First-principles data

[transition-state theory on r²SCAN+rVV10] GeSe2 with an amorphous structure, one CO molecule, diffusion bottleneck in a single cell, its center 2.44 Å from the closest atom of the guest-free glass, closest contact d(C–Se) = 2.56 Å (remark: not checked against measurements; a learned potential made the glass; a lower path may be missing; uncertain by an order of magnitude or more; a real film may be far more permeable): log10 of the permeability in mol/(m s Pa) (that cell's, dilute gas, 25 °C) = -29.8, log10 of the permeability in mol/(m s Pa) (that cell's, dilute gas, 200 °C) = -24.5, log10 of the permeability in mol/(m s Pa) (that cell's, dilute gas, 400 °C) = -21.8